crystal, symmetry, system, theory, remark, result
zinc metagermanate, Pnma, -, r²SCAN, -, direction-averaged hole mass mh (harmonic mean) 3.252 m₀; median of the energy distribution of optical transitions 10.32 eV
TiPt₂Al₅, P2/m, -, HSE, without LO-TO splitting, highest Γ-point phonon frequency 393 cm-1
TlIn₄I₅, R-3m, -, GGA-PBEsol, -, formation energy from the elements -0.58 eV atom⁻¹
Mn2Fe4CoNi5, Pmm2, +1% uniaxial strain along [010], r²SCAN, -, density of states within about 0.4 eV of the Fermi energy 0.704 states/eV per atom; spin polarization P close to the Fermi level -43.77 %; maximum site-projected spin moment 3.427 Bohr magnetons
RaAgSF, P4/nmm, uniaxial [001] strain of +1.5%, HSEsol, -, computed min. direct gap 2.120 eV
C₄H₂₀Al₄Cl₂P₂O₆, P-1, -, LC-ωPBE, -, computed min. direct gap 8.187 eV
Y2ScInN4, Cmmm, -, PET-OMAD-S (machine-learned potential), -, average volume per atom 13.2 Å³/atom
CuAsSe, Pbcn, -, r2SCAN+rVV10, -, formation energy from the elements -0.16 eV atom⁻¹
Sc₅Ni₄Ga, P4/mmm, -, r²SCAN, -, mass density 5.414 g/cc; average nearest-neighbor distance 2.743 Å; unit-cell edge length a 3.175 Å; unit-cell parameter c 16.11 Å; average Ni-site bond length (8 nearest neighbors) 2.735 Å
PbNa₂GeO₄, I222, constrained to the PbAg₂GeO₄ lattice, r²SCAN, -, average nearest-neighbor distance 2.024 Å; average Na-site bond length (4 nearest neighbors) 2.305 Å
Hg₅ZnS₄TeSe, Pm, -, PET-MAD-S 1.6 (machine-learned potential), -, "Hill shear modulus 14.78 GPa; aggregate Young's modulus Y (VRH) 40.50 GPa; VRH Poisson's ratio 0.370; speed of sound (longitudinal, polycrystalline) 3.151 km s⁻¹; polycrystalline transverse sound velocity 1.432 km s⁻¹; θD from elastic constants 160.3 K"
ordered W₁.₅Mo₀.₅TaAl, Pm, -, HSE, -, density of states within about 0.2 eV of the Fermi energy 0.327 states/eV per atom